1. rhombohedral NaTlO2(10-17) (R-3m, #166): r2SCAN meta-GGA surface energy γ 0.70 J/m2
2. monoclinic Na16Pt7GeH16F64 (C2/m, #12): r2SCAN meta-GGA E_form -2.17 eV/atom
3. hexagonal Ni4Si5(10-10) (P6_3/mmc, #194), no spin: r2SCAN meta-GGA surface energy γ 1.51 J/m2
4. orthorhombic MnV2O5 (Cmcm, #63): HSE06 hybrid DFT theoretical minimum direct energy gap 2.36 eV, ρ 4.33 g/cm3, formation energy with respect to competing phases 18 meV atom⁻¹
5. HfZrTc2 (Fm-3m), (110) surface: r2SCAN+rVV10 vacuum work function 4.45 eV
6. tetragonal CoAl5(100) (I4/mcm, #140), no spin: r2SCAN meta-GGA vacuum work function 4.29 eV
7. Hf2CoIn (C2/m): r2SCAN+rVV10 net magnetic moment μ 0.00 μB per atom
8. Na4TeO5 (P-1): r2SCAN meta-GGA ρ 4.10 g/cm3, formation energy with respect to competing phases -80 meV atom⁻¹, atomization energy per atom 3.78 eV/atom
9. Y2Cu3Ga5 (Ibam): r2SCAN meta-GGA net magnetic moment μ 0.00 μB per atom
10. orthorhombic Mg3Ni2Si2 (Immm, #71): r2SCAN meta-GGA ρ 3.77 g/cm3, formation energy with respect to competing phases 225 meV atom⁻¹, atomization energy per atom 3.56 eV/atom, N(EF) 0.36 per eV per atom
11. orthorhombic CuInTeS (I2_12_12_1, #24): HSE06 with spin-orbit coupling where it matters, at 300 K valence-band DOS effective mass md* from HSE06 0.35 m₀
12. MgNb2B6 (P6/mmm): r2SCAN meta-GGA shear modulus G 233 GPa, Young's modulus of elasticity 533 GPa
13. orthorhombic Sc4AsSe3 (Pmmm, #47): r2SCAN+rVV10 E_form -1.81 eV/atom
14. PbHf24Si7O64 (P-42m): r2SCAN meta-GGA theoretical electronic band gap 3.67 eV
15. cubic ordered ZnTe0.75S0.25 (P-43m, #215): DD-r2SCANH with spin-orbit coupling difference between the lowest direct and fundamental band gaps (E_dir − Eg) in DD-r2SCANH 0.00 eV
16. Ba8Sr7CaBi8In8O48 (P1), (11-1) surface: r2SCAN meta-GGA surface energy γ 1.17 J/m2